DFT results

[vdW-DF-cx] WMoO₆ (space group Amm2) (remark: doubtful: the gap is so narrow that the bands may be crossed or inverted): calculated smallest valence-to-conduction band gap at the same k-point = 0.871 eV
[LDA] W₃Ni₂ (space group P4/mmm): calculated energy gap = 0.0 eV
[PBE+D3(BJ)] Au2AlGaSe2Te2, sheet (remark: doubtful): ionization energy = 5.5 eV
[PET-OMat-S (machine-learned potential)] SnGe₅Se₂Te₄ (space group Cm), [001] axis strained uniaxially by +1%: atomic volume = 28 Å^3/atom